First-principles data

Calculations on the reaction C2H5O* → C2H4 + OH* at a full inhibitor layer of ethanol (bound by EtOH → C2H5O* + ½ H2; 5.9 per nm²) on bare Mo(110) (1.54 nm² cell) with transition-state theory on optB88-vdW//r2SCAN+rVV10 (remark: r2SCAN+rVV10 missed its lab check on layers' densities and losses; the reference surface relaxed to a lower form; with estimated vibrations) yield a log10 of the forward rate constant in s⁻¹ at 250 °C of 4.5.
With transition-state theory on HSE06-D3(BJ)//r2SCAN+rVV10, we obtain for the reaction C4H11O3Si* + H* → C4H10 + H2O3Si* at a full inhibitor layer of butyltrihydroxysilane (bound by Si(nBu)(OH)3 + OH* → SiC4H11O3* + H2O; 4.2 per nm²) on amorphous HfO₂ with 6.7×10¹⁴ OH/cm² (1.19 nm² supercell) (remark: r2SCAN+rVV10 missed its lab check on layers' densities and losses; a higher saddle may lie on the way; one patch of a glass that a learned potential made; other bonds change too; with estimated vibrations) a log10 of the forward rate constant in s⁻¹ at 250 °C of -15.7.